Relaxed structures from a DFT study of the etch step (*Ge)3GeBr + H2O(g) → (*Ge)3Ge(OH) + HBr(g) (H2O replacing Br) on Ge(111), with one Br on each top Ge atom

They can include metastable forms and reference structures, such as a clean host or a free molecule. Learned potentials proposed many of the starting structures, and made any amorphous part.

A slab (Br9Ge54H11O), relaxed in r2SCAN+rVV10 with the first 27 atoms held:
75
Lattice="11.9997 0 0 -5.9999 10.3921 0 0 0 27.5" pbc="T T F"
H 0 0 6
H 4 0 6
H 8 0 6
H -2 3.464 6
H 2 3.464 6
H 6 3.464 6
H -4 6.928 6
H 0 6.928 6
H 4 6.928 6
Ge 0 0 7.541
Ge 4 0 7.541
Ge 8 0 7.541
Ge -2 3.464 7.541
Ge 2 3.464 7.541
Ge 6 3.464 7.541
Ge -4 6.928 7.541
Ge 0 6.928 7.541
Ge 4 6.928 7.541
Ge 0 2.309 8.358
Ge 4 2.309 8.358
Ge 8 2.309 8.358
Ge -2 5.773 8.358
Ge 2 5.773 8.358
Ge 6 5.773 8.358
Ge -4 9.237 8.358
Ge 0 9.237 8.358
Ge 4 9.237 8.358
Ge 0.004 2.307 10.794
Ge 4.002 2.308 10.795
Ge 8.003 2.308 10.794
Ge -1.997 5.771 10.794
Ge 2.003 5.772 10.795
Ge 6.002 5.772 10.795
Ge -3.998 9.236 10.795
Ge 0.003 9.236 10.795
Ge 4.003 9.236 10.795
Ge 2.005 1.152 11.617
Ge 6.004 1.152 11.614
Ge 10.005 1.152 11.614
Ge 0.004 4.615 11.613
Ge 4.004 4.617 11.616
Ge 8.004 4.616 11.615
Ge -1.996 8.08 11.614
Ge 2.005 8.08 11.616
Ge 6.004 8.08 11.616
Ge 2.003 1.152 14.067
Ge 6.002 1.154 14.064
Ge 10.007 1.152 14.062
Ge 0.005 4.612 14.062
Ge 4.004 4.615 14.066
Ge 8.005 4.615 14.065
Ge -1.998 8.08 14.063
Ge 2.004 8.078 14.067
Ge 6.004 8.08 14.066
Ge -1.994 3.46 14.848
Ge 6.006 3.462 14.849
Ge -3.995 6.923 14.849
Ge 0.003 6.921 14.84
Ge -1.994 10.388 14.847
Ge 2.006 10.391 14.839
Ge 2.007 3.46 14.851
Ge 4.006 6.924 14.85
Ge -5.993 10.388 14.851
Br 8.034 0.01 17.152
Br -1.985 3.457 17.154
Br 2.014 3.461 17.157
Br 6.013 3.457 17.156
Br -3.985 6.921 17.156
Br 0.014 6.897 17.152
Br 4.028 6.913 17.162
Br -5.99 10.382 17.157
Br -1.982 10.382 17.156
H 2.029 8.071 18.816
O 1.947 8.076 19.776
H 1.162 8.604 19.941

A slab (Br9Ge54H11O), relaxed in r2SCAN+rVV10 with the first 27 atoms held:
75
Lattice="11.9997 0 0 -5.9999 10.3921 0 0 0 27.5" pbc="T T F"
H 0 0 6
H 4 0 6
H 8 0 6
H -2 3.464 6
H 2 3.464 6
H 6 3.464 6
H -4 6.928 6
H 0 6.928 6
H 4 6.928 6
Ge 0 0 7.541
Ge 4 0 7.541
Ge 8 0 7.541
Ge -2 3.464 7.541
Ge 2 3.464 7.541
Ge 6 3.464 7.541
Ge -4 6.928 7.541
Ge 0 6.928 7.541
Ge 4 6.928 7.541
Ge 0 2.309 8.358
Ge 4 2.309 8.358
Ge 8 2.309 8.358
Ge -2 5.773 8.358
Ge 2 5.773 8.358
Ge 6 5.773 8.358
Ge -4 9.237 8.358
Ge 0 9.237 8.358
Ge 4 9.237 8.358
Ge 0.003 2.309 10.794
Ge 4.003 2.309 10.794
Ge 8.003 2.308 10.794
Ge -1.997 5.772 10.794
Ge 2.004 5.772 10.794
Ge 6.002 5.772 10.794
Ge -3.998 9.236 10.795
Ge 0.003 9.236 10.794
Ge 4.003 9.235 10.795
Ge 2.005 1.152 11.615
Ge 6.004 1.152 11.614
Ge 10.005 1.152 11.613
Ge 0.004 4.617 11.614
Ge 4.005 4.617 11.615
Ge 8.004 4.617 11.614
Ge -1.995 8.08 11.615
Ge 2.004 8.08 11.616
Ge 6.004 8.08 11.616
Ge 10.005 1.15 14.063
Ge 2.006 1.152 14.064
Ge 6.006 1.15 14.064
Ge 0.012 4.612 14.063
Ge 4.001 4.615 14.062
Ge 8.006 4.614 14.064
Ge -1.991 8.078 14.066
Ge 2.009 8.075 14.065
Ge 6.002 8.075 14.067
Ge -1.99 3.46 14.842
Ge 6.004 3.461 14.842
Ge -3.992 6.923 14.843
Ge 0.01 6.92 14.848
Ge -5.992 10.386 14.842
Ge -1.993 10.387 14.845
Ge 2.007 10.386 14.844
Ge 2.008 3.456 14.856
Ge 4.007 6.92 14.858
Br 0.015 0.001 17.152
Br 4.007 0.004 17.156
Br 8.013 0.003 17.153
Br -1.983 3.459 17.152
Br 2.022 3.515 17.156
Br 6.013 3.457 17.152
Br -3.992 6.924 17.153
Br 0.021 6.923 17.156
Br 3.978 6.908 17.163
O 2.385 5.236 19.919
H 3.13 5.058 20.498
H 1.633 5.317 20.51
